First-principles data

| crystal | symmetry | system | method | remark | result |
|---|---|---|---|---|---|
| La₂AgCuSb₄ | #115 | neutral Ag antisite on the Sb site (site 2 of 3), 32-atom cell | DFT-PBE | - | electronic DOS in a window of about ±0.4 eV centered on the Fermi energy 0.271 states/eV per atom |
| ScTaC₂ | #166 | S at the C position, 1 in 14 | DFT-PBEsol | - | electronic DOS in a window of about ±0.4 eV centered on the Fermi energy 0.166 states/eV per atom |
| fcc palladium | - | - | DFT-PBE | doubtful | electronic DOS in a window of about ±0.4 eV centered on the Fermi energy 1.604 states/eV per atom |
| B2 NiAl | Pm-3m | Ge substituting for Al, 1 in 16 | DFT (LDA) | - | electronic DOS in a window of about ±0.4 eV centered on the Fermi energy 0.390 states/eV per atom |
| O3-NaTiO2 | R-3m | neutral Ti vacancy, 28-atom cell | PW91 | - | electronic DOS in a window of about ±0.4 eV centered on the Fermi energy 0.275 states/eV per atom; spin polarization around the Fermi energy 50.14 %; highest spin magnetic moment among all atomic sites 0.404 μ_B |
| Ni₂MnSi | #225 | - | SCAN | - | electronic DOS in a window of about ±0.4 eV centered on the Fermi energy 0.554 states/eV per atom; spin polarization around the Fermi energy -28.90 %; highest spin magnetic moment among all atomic sites 3.651 μ_B |
| Ti8Si7Ge | P2/m | neutral Si vacancy (site 1 of 5), 32-atom cell | DFT-PBEsol | - | electronic DOS in a window of about ±0.4 eV centered on the Fermi energy 0.671 states/eV per atom |
| ordered Hf₀.₂₅Ti₁.₇₅N | #38 | - | DFT-r2SCAN | - | electronic DOS in a window of about ±0.4 eV centered on the Fermi energy 0.463 states/eV per atom |
| Hf₃P₂ | #62 | W at the Hf position (site 1 of 3), 1 in 24 | DFT-r2SCAN | - | electronic DOS in a window of about ±0.4 eV centered on the Fermi energy 0.423 states/eV per atom |
| NbMoCSi | #156 | - | AM05 | doubtful: the average over energy may be far from the value at the Fermi level itself, and can even change the other way | electronic DOS in a window of about ±0.4 eV centered on the Fermi energy 0.611 states/eV per atom |
| PtSSe | #11 | - | GFN1-xTB (tight binding) | doubtful: it relaxed to a cell whose proportions differ from the given one's by over 8% | electronic DOS in a window of about ±0.4 eV centered on the Fermi energy 0.112 states/eV per atom |
| ordered Sn₀.₅Ge₀.₅Sb | #160 | Se at the Sb position (next to 1 Ge and 3 Sn), 25% Se | DFT-PBEsol | - | electronic DOS in a window of about ±0.4 eV centered on the Fermi energy 0.376 states/eV per atom |
| AuCuSb₂ | #164 | Pt at the Cu position, 1 in 9 | DFT-PBEsol | doubtful: the average over energy may be far from the value at the Fermi level itself, and can even change the other way | electronic DOS in a window of about ±0.4 eV centered on the Fermi energy 0.388 states/eV per atom |
| copper dialuminide (CuAl₂) | #65 | neutral vacancy on the Cu sublattice, 36-atom cell | DFT-PBE | - | electronic DOS in a window of about ±0.4 eV centered on the Fermi energy 0.355 states/eV per atom |
| zinc silicon arsenide (ZnSiAs₂) | #160 | Ag at the Zn position, 1 in 7 | revPBE | - | electronic DOS in a window of about ±0.4 eV centered on the Fermi energy 0.219 states/eV per atom |
| Si₂CGe | #160 | - | TPSS | - | electronic DOS in a window of about ±0.4 eV centered on the Fermi energy 0.180 states/eV per atom |
| ordered In₀.₅Ga₀.₅Te | #166 | - | DFT-PBEsol | - | electronic DOS in a window of about ±0.4 eV centered on the Fermi energy 0.364 states/eV per atom |
| Sr3LaSi8 | R32 | - | DFT-PBE | doubtful | electronic DOS in a window of about ±0.4 eV centered on the Fermi energy 0.358 states/eV per atom |
| Ti₂GaC MAX phase | - | - | DFT-PBEsol | - | electronic DOS in a window of about ±0.4 eV centered on the Fermi energy 0.380 states/eV per atom |
| ordered FeSn₀.₅Si₀.₅ | #187 | - | WC | - | electronic DOS in a window of about ±0.4 eV centered on the Fermi energy 0.918 states/eV per atom; spin polarization around the Fermi energy -58.91 %; highest spin magnetic moment among all atomic sites 1.128 μ_B |
| BaCu₂As₂ | #139 | Al at the Cu position, 1 in 10 | DFT-r2SCAN | - | electronic DOS in a window of about ±0.4 eV centered on the Fermi energy 0.441 states/eV per atom |
| HfZrTiN₃ | #156 | - | LDA+SOC | - | electronic DOS in a window of about ±0.4 eV centered on the Fermi energy 0.352 states/eV per atom |
| Ru₃IrO₈ | #10 | N at the O position (site 4 of 4), 12.5% N | DFT (LDA) | - | electronic DOS in a window of about ±0.4 eV centered on the Fermi energy 0.570 states/eV per atom |
| TaSiC₂ | #156 | Sb at the Ta position (site 1 of 2), 1 in 8 | RPBE | - | electronic DOS in a window of about ±0.4 eV centered on the Fermi energy 0.305 states/eV per atom |